Simulation summary

r2SCAN on r2SCAN+rVV10 geometries gives intact adsorbed HfBr4 on amorphous SiO$_{2}$ bearing 4.1 OH groups per square nanometer (surface coverage 0.69 nm⁻²) (remark: one small patch, and a learned potential made the glass; the surface is metastable, as it has a lower form) an adsorbate-induced vacuum level shift relative to the adsorbate-free surface of 0.61 eV.